{"formula": "Ca4ZrTi3Si4O20", "sg": "No. 2", "xc": "r²SCAN", "ρ_calc [g/cm³]": 3.64, "formation energy ΔE_cp relative to the most competing phases [meV per atom]": 6, "atomization energy per atom [eV atom⁻¹]": 6.59}
{"formula": "monoclinic InNbO4", "case": "(001) surface plane", "xc": "r2SCAN+rVV10", "semi-local DFT ionization potential (IP) [eV]": 7.43, "χ (semilocal DFT) [eV]": 3.63}
{"formula": "lithium palladium oxide (Li2PdO3)", "sg": "No. 12", "case": "(001) surface plane", "xc": "r²SCAN", "ionization energy [eV]": 3.8}
{"formula": "scandium hafnium nitride (Sc3Hf5N8)", "sg": "No. 166", "xc": "r²SCAN", "ρ_calc [g/cm³]": 10.31, "formation energy ΔE_cp relative to the most competing phases [meV per atom]": 1, "atomization energy per atom [eV atom⁻¹]": 7.24, "DOS at E_F [per eV per atom]": 0.23}
{"formula": "cadmium gallium oxide (Cd2Ga2O5)", "sg": "No. 61", "xc": "r²SCAN", "net magnetization [μB per atom]": 0.0}
{"formula": "Ba5Si2N6", "sg": "No. 19", "case": "neutral v_N defect", "xc": "r²SCAN", "net magnetic moment of the vacancy supercell relative to the pristine supercell [Bohr magnetons]": 1}
{"formula": "nickel selenide (Ni2Se)", "sg": "No. 63", "xc": "r²SCAN", "bulk elastic modulus [GPa]": 35}
{"formula": "SnSb4Se4", "sg": "No. 164", "xc": "r2SCAN+rVV10", "shear modulus [GPa]": 22, "modulus of elasticity [GPa]": 55}
{"formula": "lanthanum nickel boride (La2Ni5B4)", "sg": "No. 12", "xc": "r2SCAN+rVV10", "ρ_calc [g/cm³]": 7.42, "formation energy ΔE_cp relative to the most competing phases [meV per atom]": -1, "atomization energy per atom [eV atom⁻¹]": 5.78, "DOS at E_F [per eV per atom]": 0.41}
{"formula": "Cu2BeSiS4", "sg": "No. 82", "xc": "HSE", "ΔH_f [eV atom⁻¹]": -0.8}
{"formula": "Fe5Co4", "sg": "I4/mmm", "xc": "r²SCAN", "formation energy E_f of the most favorable swap defect between two different elements [eV]": 0.09}
{"formula": "barium zirconium oxide (Ba4Zr3O10)", "sg": "No. 139", "xc": "r2SCAN+rVV10", "V/N [Å^3/atom]": 16}